PbSiC₂ (Pna2₁) by HSE06 with spin-orbit coupling => E_g,dir − E_g (HSE06+SOC) 0.00 eV, HSE06 energy gap without minus with spin-orbit interaction -0.01 eV
GaAl₆Sb₇ (R3) by HSE06 with spin-orbit coupling => E_g,dir − E_g (HSE06+SOC) 0.38 eV, HSE06 energy gap without minus with spin-orbit interaction 0.23 eV